Simulation summary

According to r2SCAN+rVV10, an unsupported (100) nanosheet comprising 8 cationic layers of t-HfO2 (P42/nmc) (indexed on a 3.6 × 3.6 × 5.2 Å cell, with 1 × (O added as a peroxide) on each face per 37 Å² cell) (remark: not checked against measurements; it may have no barrier to the lower form; only metastable; the k-mesh can miss a band edge) has an electron affinity measured from the bulk EC to the mean of the two surface vacuum levels of 1.90 eV.

At the HSE06 on r2SCAN+rVV10 geometries level, an unsupported (001) nanosheet comprising 4 cationic layers of t-Hf0.5Zr0.5O2 (P42/nmc) (indexed on a 3.6 × 3.6 × 5.2 Å cell, Hf and Zr in alternate planes, with 2 H2O taken up on each face per 26 Å² cell) (remark: not checked against measurements; it may have no barrier to the lower form; sensitive to the arrangement of H; only metastable; the k-mesh can miss a band edge) shows an electron affinity χ referenced to the bulk CBM on the side with the higher vacuum level of 0.78 eV and an E_vac − E_CBM(bulk) at the face with the lower vacuum level of 0.19 eV.

According to one-shot HSE06 on r2SCAN+rVV10 orbitals and geometries, an unsupported (001) nanosheet comprising 5 cationic layers of t-ZrO2 (P42/nmc) (indexed on a 3.6 × 3.6 × 5.2 Å cell, bare) (remark: not checked against measurements; the k-mesh can miss a band edge) has an electron affinity measured from the bulk EC to the mean of the two surface vacuum levels of 3.00 eV.